Computed values

At the optB88-vdW on rev-vdW-DF2 geometries level, an ordered monolayer of the carboxylic acid C3H6O2 (R-COOH → RCOO* + ½ H2, R = ethyl) on pristine Al(111) (4.84 molecules per square nanometre, with 1 in the computational cell) (remark: not checked against measurements; noisy by about 0.05 eV) shows a work function of the bare surface of 4.26 eV. According to r2SCAN+rVV10 on rev-vdW-DF2 geometries, an ordered monolayer of the thiol C6H6S (R-SH → RS* + H*, R = phenyl, H* on a surface anion) on clean RuO2(110) surface (3.4 molecules per square nanometre, with 2 in the computational cell) (remark: not checked against measurements; r2SCAN+rVV10's magnetism here may be an artefact) has a work function of the bare surface of 5.61 eV. At the rev-vdW-DF2 level, an ordered monolayer of the amine C6H7N (R-NH2 → RNH2*, R = phenyl) on pristine Cu(100) (4.51 molecules per square nanometre, with 2 in the computational cell) (remark: not checked against measurements) shows a work function of the bare surface of 4.81 eV. According to optB88-vdW on rev-vdW-DF2 geometries, an ordered monolayer of the amine C4H11N (R-NH2 → RNH2*, R = butyl) on bare Au(111) (3.92 molecules per nm², 2 per cell) (remark: not checked against measurements; noisy by about 0.05 eV; without the herringbone reconstruction) has a work function of the bare surface of 5.51 eV. At the optB88-vdW on rev-vdW-DF2 geometries level, an ordered monolayer of the carboxylic acid C7H6O2 (R-COOH → RCOO* + ½ H2, R = phenyl) on clean NiAl(110) surface (3.46 molecules per square nanometre, with 2 in the computational cell) (remark: not checked against measurements; noisy by about 0.05 eV) shows a work function of the bare surface of 4.88 eV. At the optB88-vdW on rev-vdW-DF2 geometries level, an ordered monolayer of the phosphonic acid C2H7O3P (R-PO(OH)2 → RPO3H* + ½ H2, R = ethyl) on clean RuAl(110) surface (3.99 molecules per square nanometre, with 1 in the computational cell) (remark: not checked against measurements; r2SCAN+rVV10's magnetism here may be an artefact; noisy by about 0.05 eV) shows a work function of the bare surface of 4.91 eV. At the r2SCAN+rVV10 on rev-vdW-DF2 geometries level, an ordered monolayer of the sulfonic acid C12H26O3S (R-SO3H → RSO3* + ½ H2, R = dodecyl) on bare Pt(111) (5 molecules per nm², 1 per cell) (remark: not checked against measurements) shows a work function of the bare surface of 5.84 eV.